Simulation summary

crystal, symmetry, system, theory, remark, result
AlB6As7, R3, -, PET-OMat-S (machine-learned potential), -, incompressibility 114 GPa
CdNb2O6, C2/m, -1.2% biaxial strain in the (001) plane, LDA, -, volume 12.7 Å³ per atom
Ge2SeTe, -, "two-dimensional crystal, +3% uniaxial strain along the shortest lattice vector", HSE12s, -, computed VBM–CBM gap 0.80 eV
Al4Pt9Cu3, Amm2, -, EAM (force field), doubtful: it relaxed to a cell whose proportions differ from the given one's by over 8%, softest optical mode frequency at q = 0 (negative if unstable) 70.45 cm-1
SrPbZn2Cl8, I-4, -, PBEsol, doubtful, harmonic average of the effective mass of holes over crystal directions 1.248 m₀
Sn2H2Cl4, P21/c, +1% equibiaxial strain in (001), rVV10, -, strain energy per atom 0.218 meV per atom; half-trace of the in-plane stress tensor (compression negative) 0.144 GPa
Ti2MgHfSb2, I4mm, -, SevenNet-0 (machine-learned potential), -, C44 0.71 GPa; Poisson's ratio from the Hill-averaged bulk and shear moduli 0.457; longitudinal wave speed c_L in a polycrystal 3.367 km/s; transverse sound velocity v_t of the polycrystalline aggregate 0.951 km/s; Debye temperature Θ_D from the average sound velocity 116.9 K
PbGe3C2, P3m1, "under biaxial strain of -2.25% in the (11-20) plane, other dimensions fixed", LDA, -, DOS within ~0.2 eV of E_F 0.122 states/eV per atom